Simulation summary

| compound | space group | method | result |
|---|---|---|---|
| BaZn₂V₂O₈ | P-3, trigonal | r2SCAN | valence-band hole effective mass within the ab plane 11 m0; m_h* (∥ c) 3.8 m0 |
| Cs₂KAuF₆ | Fm-3m, cubic | r2SCAN | mean atoms-in-molecules (AIM) basin volume for Cs 35.5 Å3; mean atoms-in-molecules (AIM) basin volume for K 17.6 Å3; mean atoms-in-molecules (AIM) basin volume for Au 14.8 Å3; mean atoms-in-molecules (AIM) basin volume for F 16.0 Å3 |
| Sr₇SiN₆ | Pbcn, orthorhombic | r2SCAN shifted to the HSE06 gap | n_∞ 2.36; optical dielectric constant 5.55; index of refraction n for 589 nm light 2.56; long-wavelength birefringence 0.008; refractive-index anisotropy at 589 nm 0.018; direct absorption onset at α = 1 μm⁻¹ 2.51 eV |
| Na₂SrTa₂O₇ | I4/mmm, tetragonal | r2SCAN shifted to the HSE06 gap | n_∞ 1.93; optical dielectric constant 3.73; index of refraction n for 589 nm light 1.97; long-wavelength birefringence 0.048; refractive-index anisotropy at 589 nm 0.048; V-number 32 |
| AgCm2Cl8 | C2/m | r2SCAN+rVV10 | CBM effective mass 6.60 m0 |
| BaPdInGa | R3m, rhombohedral | r2SCAN | real part of the relative permittivity at 633 nm -7.0; imaginary part of the dielectric function at 633 nm 9.5 |
| BaGa₂Si₂O₈ | P2₁/c, monoclinic | r2SCAN with spin–orbit coupling | spin splitting ΔE_VB 0.00 meV; valence-band spin-splitting coefficient α 0.00 eV Å; spin splitting Δ_CB 0.00 meV; spin-splitting coefficient α for conduction electrons 0.00 eV Å |
| BiSn4Se7 | Cm | r2SCAN+rVV10 | principal EFG component V_zz at the Bi site -8.37 ×10²¹ V/m²; bismuth electric field gradient (EFG) asymmetry parameter 0.08; size of the Bi NMR quadrupolar coupling C_Q 85.4 MHz; position of the highest-frequency peak in the bismuth NQR spectrum 14.2 MHz |